## beta-silicon nitride, P<sub>N</sub> defect, q = +2, point group C3
PBEsol at r2SCAN's lattice results
P–N bond length at the defect: 1.846 Å